First-principles data

LDA run on Hf2Pt3Se10 in P-3m1 (remark: doubtful: it includes the strain energy of another functional's geometry) finished: E_f = -0.77 eV per atom
MACE-MPA-0 (machine-learned potential) run on Sb2SC in P63/mmc finished: E_f = 0.74 eV per atom